[DFT (r2SCAN)] CuPdTe₄ (space group P2/m): C11 = 91.6 GPa, C12 = 54.0 GPa, C13 = 41.1 GPa, C22 = 105 GPa, C23 = 43.0 GPa, C33 = 95.0 GPa
[r²SCAN+U] MnO₄V₂ (space group P2₁/c): minimum vanadium–oxygen bond distance d_min = 1.93 Å, minimum manganese–oxygen bond distance d_min = 2.21 Å
[r²SCAN shifted to the HSE06 gap] Al₄CaS₇ (space group Pmn2₁): refractive index na at 589 nm = 2.15, index of refraction along b at a wavelength of 589 nm = 2.12, n (E ∥ c, λ = 589 nm) = 2.12
[DFT (r2SCAN)] Co₅Si₃ (space group P6₃/mcm): slope of ln(magnetic moment) vs. ln(volume) = 0.92, bulk modulus −V(∂P/∂V) = 198 GPa
[DFT (r2SCAN)] MgRh2In2 (space group Imma): C44 = 58.0 GPa, C55 = 33.6 GPa, C66 = 58.7 GPa
[r²SCAN+rVV10] InS₂Zr (space group R3̄m): mean atomic volume = 24.3 Å3/atom
[DFT (r2SCAN)] Ga₂IrPdSr (space group P4/nmm): reflectance at 450 nm = 54 %, reflectance at 550 nm = 65 %, reflectance at 633 nm = 64 %, reflectance at 650 nm = 64 %
[DFT (r2SCAN)] SrAuIn5 (space group P4/mmm): ε2^inter(0.5 eV) = 95, ε2^inter(0.75 eV) = 58, ε2^inter(1 eV) = 40, ε2^inter(1.25 eV) = 40, ε2^inter(1.5 eV) = 35, ε2^inter(2 eV) = 20